Simulation summary

DFT-r2SCAN gives a F interstitial defect in TaC (tantalum monocarbide) in Fm-3m, cubic (energetically most favorable site, F from gaseous F2 dislodges C and takes its place, 6 Ta and 4 C around F, host C moved off regular sites) (remark: not checked against measurements) a solution energy without ZPE correction of 2.57 eV and a zero-point-corrected energy of solution ΔE_sol of 2.59 eV.

PBEsol on r2SCAN geometries predicts that an extra Cu atom in OSG (SiCOH) in which one quarter of the bridges are CH2 (charge +2, Fermi level at the gap centre, ⟨lowest-energy site⟩ averaged over the simulation cells) (remark: not checked against measurements; the glass is a bond-switching model; an electronic state is unsure) has an E_sol (ref. bulk Cu) of 6.02 eV and an insertion energy relative to an isolated Cu atom of 1.94 eV.

PBE0-D3(BJ) on r2SCAN+rVV10 geometries predicts that one Kr atom in amorphous Si4O5N2 (at one cell's lowest site, centred 3.15 Å from the nearest atom of the undisturbed glass, closest contact Kr to O 3.20 Å) (remark: not checked against measurements; a learned potential made the glass) has a solution energy (relative to the free gas, negative if bound) of -0.27 eV.

DFT-r2SCAN gives Ru on V's site in VN in P-6m2 (remark: not checked against measurements) an E_sol(Ru), μ_Ru = E_bulk(Ru), μ_V = E_bulk(V) of 3.67 eV.

RPBE on r2SCAN geometries gives an Ag atom dissolved interstitially in amorphous Ru37Ta37N26 (optimized from starting points in the largest free-volume pockets, avg. over sites) (remark: not checked against measurements; a learned potential made the glass) an E_sol (ref. bulk Ag) of 2.33 eV.

r2SCAN+rVV10 on r2SCAN geometries predicts that an In atom dissolved interstitially in amorphous SiO2 (q = 0, ensemble mean over amorphous models, lowest-energy site in each) (remark: not checked against measurements; a learned potential made the glass) has an E_sol (ref. bulk In) of 2.02 eV and an insertion energy relative to an isolated In atom of -0.63 eV.

DFT-r2SCAN gives an Al atom dissolved interstitially in amorphous CaMgSi2O6 (charge +3, Fermi level at the gap centre, ⟨lowest-energy site⟩ averaged over the simulation cells) (remark: not checked against measurements; a learned potential made the glass) an E_sol (ref. bulk Al) of -2.25 eV and an insertion energy relative to an isolated Al atom of -5.84 eV.

RPBE on rescaled r2SCAN geometries predicts that an O interstitial defect in Al3Sc (scandium trialuminide) in Pm-3m, cubic (O incorporated from H2O with loss of H2, at its preferred site coordinated to 3 Al and 1 Sc) (remark: not checked against measurements) has a solution energy without ZPE correction of -0.13 eV and a heat of solution with the ZPE correction calculated in r2SCAN of -0.34 eV.